Simulation summary

DFT (PBEsol) run on Co segregated to the Σ7 (21-30)[0001] symmetric tilt GB in hexagonal close-packed Ru, substituting for Ru, 1.64 solute atoms per nm² (remark: the functionals differ on the solute's moment) finished: moment on the Co solute atom = 0.92 μ_B
DFT (LDA) run on Co_Ru at the Σ5(310)[001] STGB in RuAl (CsCl structure), 3.55 solute atoms per nm² finished: moment on the Co solute atom = 1.25 μ_B
DFT (PBEsol) run on Co at the Σ7 (111) twist grain boundary in fcc Cu, substituting for Cu, 0.86 solute atoms per nm² (remark: the solute's site lies off the boundary plane; the solute changed the boundary's structure) finished: moment on the Co solute atom = 1.22 μ_B
DFT (LDA) run on Co at the Σ11 (113) symmetric tilt boundary about [1-10] in fcc Rh, substituting for Rh, 8.35 solute atoms per nm² finished: moment on the Co solute atom = 1.60 μ_B